Calculated properties

Crystal; System; Theory; Remark; Adatom adsorption energy vs. free atom, sign chosen so that positive means bound [eV]
one Mo adatom on Cl/Si(100)-(2×1) with Cl–Si–Si–Cl dimers; surface reactions not excluded; PBEsol; "the same calculation in r2SCAN+rVV10 missed its lab check; an atom lies within the surface; it reacts with the surface, and a lower structure may well be missing"; 4.55